Formula & Symmetry & Case & Method & Remark & Surface energy γ [J/m2] \\
\hline
hexagonal Hf$_{6}$GaP$_{2}$ (10$\bar{1}$0) surface & P$\bar{6}$2m, hexagonal & 18.5 Å film & SevenNet-0 (machine-learned potential) & - & 1.6 \\
monoclinic Ca$_{3}$Mg$_{2}$Ga$_{4}$ (010) surface & C2/m, monoclinic & 9.0 Å film & DFT-HSE06 & doubtful: it includes the strain energy of another functional's geometry & 0.8 \\
rhombohedral NiAg$_{2}$Al$_{5}$ (11$\bar{2}$0) surface & R3m, rhombohedral & 7.1 Å film & DFT-r2SCAN & doubtful: it includes the strain energy of another functional's geometry & 1.1 \\
orthorhombic RhCu$_{5}$ (100) surface & Cmmm, orthorhombic & 3.7 Å film & HISS & doubtful: it includes the strain energy of another functional's geometry & 1.6 \\
orthorhombic Ti$_{2}$GaSi$_{3}$ (010) surface & Amm2, orthorhombic & 7.1 Å film & rMS-RPBEl & doubtful: it includes the strain energy of another functional's geometry & 2.1 \\
W3MoCr2 & P4/mmm & (101) surface, 11.6 Å film & BLYP & doubtful: it includes the strain energy of another functional's geometry & 2.6 \\
InAl2As2Sb & I-4m2 & (100) surface, 8.5 Å film & r²SCAN+D4+SOC & - & 0.8 \\
cubic Hf$_{6}$Al$_{2}$N (111) surface & Fm$\bar{3}$m, cubic & 20.1 Å film & DFT-PBEsol & - & 2.0 \\
Sc2AgGa2 & C2/m & (010) surface, 8.5 Å film & DFT (LDA) & doubtful: it includes the strain energy of another functional's geometry & 1.6 \\
Nb5TiC6 & C2/m & (010) surface, 9.4 Å film & DFT-HSE06 & doubtful: it includes the strain energy of another functional's geometry & 3.4 \\
LaAg2Al2 & P4/nmm & (100) surface, 6.6 Å film & DFT-PBEsol & - & 1.3 \\
Co2PtNi2Al5 & P4/mmm & (110) surface, 6.0 Å film & DFT-PBEsol & - & 2.0 \\
Ti5Si & Cmmm & (100) surface, 5.9 Å film & DFT-r2SCAN & - & 1.8 \\
orthorhombic BaAg$_{2}$HfSe$_{4}$ (100) surface & I222, orthorhombic & 10.0 Å film & PET-MAD-S 1.6 (machine-learned potential) & - & 0.4 \\
trigonal Ta$_{2}$CN (11$\bar{2}$0) surface & P3m1, trigonal & 4.8 Å film & PET-MAD-S 1.6 (machine-learned potential) & - & 1.8 \\
Pd5AuAl6 & P2/m & (001) surface, 6.5 Å film & PET-OMAD-S (machine-learned potential) & - & 1.2 \\